{"compound": "KAmBr3", "space_group": "Cmcm, no. 63", "method": "r2SCAN+rVV10 shifted to the HSE06 gap", "long-wavelength refractive index": 1.89, "electronic part of the relative permittivity (εel)": 3.56, "refractive index at 589 nm": 2.10, "long-wavelength birefringence": 0.121, "refractive-index anisotropy at 589 nm": 0.437, "direct-transition absorption onset at α = 1 × 10⁴ cm⁻¹ [eV]": 2.18}
{"compound": "Rb2H2Se", "space_group": "C2/c, no. 15", "method": "HSE06", "computed E_gap [eV]": 4.10}
{"compound": "La2RuPt3Ge4", "space_group": "P-4m2, no. 115", "method": "r²SCAN", "ħω_p (intraband, unscreened) [eV]": 3.76, "lowest bare plasma energy over all polarisations [eV]": 1.45, "energy of the lowest-lying plasmon [eV]": 13.89, "solar absorptance αs (opaque) [%]": 45, "VLT (10 nm film) [%]": 27, "spectral width of the indefinite-permittivity range [eV]": 0.00}
{"compound": "Nb2WMo8", "space_group": "C2/m, no. 12", "method": "r²SCAN", "niobium electric field gradient (Vzz) [×10²¹ V/m²]": 1.80, "quadrupole asymmetry parameter for niobium": 0.36, "Nb quadrupolar coupling constant CQ (absolute value) [MHz]": 13.9, "Nb NQR frequency ν_NQR (highest line) [MHz]": 2.29, "tungsten electric field gradient (Vzz) [×10²¹ V/m²]": 1.70, "quadrupole asymmetry parameter for tungsten": 0.59}
{"compound": "Rh4Zn3Si", "space_group": "R-3m, no. 166", "method": "r²SCAN", "L* (CIELAB colour)": 76, "CIELAB a*": -1, "b* value": 0.00, "C* value in CIELAB color space": 1}
{"compound": "BiCr(SeO3)3", "space_group": "P212121, no. 19", "method": "r2SCAN+U", "absolute local spin moment on Cr including SOC [μ_B]": 2.42}
{"compound": "La2Mg", "space_group": "I4/mmm, no. 139", "method": "r²SCAN", "remark": "metallic, and in good metals electrons carry most of the heat", "electronic thermal conductivity at room temperature from the Wiedemann–Franz law (PBEsol) [W/(m·K)]": 11, "ratio of bulk modulus to shear modulus": 1.51, "speed of sound (longitudinal) [km s⁻¹]": 3.36, "transverse wave speed cT [km s⁻¹]": 2.00, "average speed of sound [km s⁻¹]": 2.21, "Debye temperature [K]": 203, "minimum lattice thermal conductivity κ_min [W/(m·K)]": 0.39}
{"compound": "Y5BiSb4", "space_group": "Immm, no. 71", "system": "121Sb Mössbauer spectroscopy", "method": "r2SCAN+rVV10", "mean IS (vs. InSb) [mm/s]": 1.48}